Simulation summary

When a C dopant on a P site (C<sub>P</sub>) in cubic GaP is calculated with r2SCAN, the closest carbon–gallium distance, charge state -1 is 2.05 Å and the off-center distance of the C dopant, charge state -1 is 0.01 Å.